First-principles data

## Cs1 Ga1 H3 (P-3m1)
HSE06 hybrid DFT results
computed direct gap Eg^dir: 3.67 eV
bandgap calculated with spin–orbit coupling (SOC): 3.10 eV

## B1 P1 Si2 (I-42d)
HSE06 hybrid DFT results
computed direct gap Eg^dir: 0.95 eV

## VS (P1)
HSE06 hybrid DFT results
computed direct gap Eg^dir: 1.10 eV

## Cu1 In1 O4 Zn2 (P-3m1)
HSE06 hybrid DFT results
computed direct gap Eg^dir: 2.45 eV

## C8 O15 Te1 (R3)
r2SCAN meta-GGA results
computed direct gap Eg^dir: 4.27 eV

## Li2 Mg3 O6 Zr1 (C2/m)
HSE06 hybrid DFT results
computed direct gap Eg^dir: 6.38 eV
density ρ: 3.91 g/cm^3

## O7 Ru1 Y3 (C222_1)
HSE06 hybrid DFT results
computed direct gap Eg^dir: 2.45 eV

## Ba3 Bi3 Y1 (Cmce)
HSE06 hybrid DFT results
computed direct gap Eg^dir: 1.27 eV
bandgap calculated with spin–orbit coupling (SOC): 0.89 eV

## O2 W1 (P2_1)
r2SCAN+U results
computed direct gap Eg^dir: 1.21 eV
bandgap calculated with spin–orbit coupling (SOC): 0.99 eV

## NaAg3Ti2O6 (C2/m)
HSE06 hybrid DFT results
computed direct gap Eg^dir: 2.69 eV
bandgap calculated with spin–orbit coupling (SOC): 2.65 eV
density ρ: 5.76 g/cm^3
decomposition energy (negative if stable): -13 meV per atom

## Al7 Au4 Cu3 O14 (R-3m)
HSE06 hybrid DFT results
computed direct gap Eg^dir: 2.65 eV
bandgap calculated with spin–orbit coupling (SOC): 1.76 eV

## Ba1 Cd1 In1 Li1 Se4 (I-4)
r2SCAN meta-GGA results
computed direct gap Eg^dir: 2.10 eV

## As4 In2 Mg1 Sn1 (I-4)
HSE06 hybrid DFT results
computed direct gap Eg^dir: 0.78 eV
bandgap calculated with spin–orbit coupling (SOC): 0.66 eV

## Ba3 Se2 Si2 (P2_1/m)
HSE06 hybrid DFT results
computed direct gap Eg^dir: 1.65 eV
bandgap calculated with spin–orbit coupling (SOC): 1.64 eV

## Ag1 F30 Sb4 Te4 (I-4)
HSE06 hybrid DFT results
computed direct gap Eg^dir: 2.02 eV
bandgap calculated with spin–orbit coupling (SOC): 2.04 eV

## TlBaBiTeO6 (F-43m)
HSE06 hybrid DFT results
computed direct gap Eg^dir: 2.82 eV

## P4 Si2 W1 (R3m)
HSE06 hybrid DFT results
computed direct gap Eg^dir: 1.09 eV
bandgap calculated with spin–orbit coupling (SOC): 0.76 eV

## Ag1 Hf1 S2 Sc1 Se2 (P4_122)
HSE06 hybrid DFT results
computed direct gap Eg^dir: 1.60 eV
bandgap calculated with spin–orbit coupling (SOC): 1.51 eV
density ρ: 5.56 g/cm^3
decomposition energy (negative if stable): 1 meV per atom

## As2 Cd1 Mg2 (P6_3mc)
HSE06 hybrid DFT results
computed direct gap Eg^dir: 0.84 eV
bandgap calculated with spin–orbit coupling (SOC): 0.73 eV

## BiSc3(BO3)4 (R32)
HSE06 hybrid DFT results
computed direct gap Eg^dir: 5.37 eV
bandgap calculated with spin–orbit coupling (SOC): 4.14 eV

## Al1 O4 V1 (C2/m)
HSE06 hybrid DFT results
computed direct gap Eg^dir: 3.90 eV

## Ge4 Sn13 (Fd-3m)
HSE06 hybrid DFT results
computed direct gap Eg^dir: 0.92 eV
bandgap calculated with spin–orbit coupling (SOC): 0.89 eV

## Cs1 Ga1 Te2 (C2/c)
r2SCAN meta-GGA results
computed direct gap Eg^dir: 1.95 eV

## La1 Lu1 O5 Ti1 (Pnma)
HSE06 hybrid DFT results
computed direct gap Eg^dir: 5.22 eV
density ρ: 6.51 g/cm^3
decomposition energy (negative if stable): 22 meV per atom